| formula | space group | case | functional | formation energy [eV per atom] |
|---|---|---|---|---|
| monoclinic MnOF$_{2}$ | #14 | - | r2SCAN | -2.16 |
| Mo$_{0.5}$Nb$_{0.5}$ | #229 | randomly mixed alloy | r2SCAN | -0.09 |
| chalcopyrite MgSiP$_{2}$ | - | - | r2SCAN | -0.53 |
| V$_{3}$Si$_{0.5}$Sb$_{0.5}$ | #223 | randomly mixed alloy | r2SCAN | -0.38 |
| ScPd2Sn0.5Al0.5 | Fm-3m | random alloy | r2SCAN | -0.93 |
| SrRh1.5Ir0.5 | Fd-3m | random alloy | r2SCAN | -0.29 |
| sulvanite-type Cu$_{3}$TaTe$_{4}$ | - | - | r2SCAN+rVV10 | -0.29 |
| Gd0.5Y0.5VO3 | Pnma | random alloy | r2SCAN+U | -3.26 |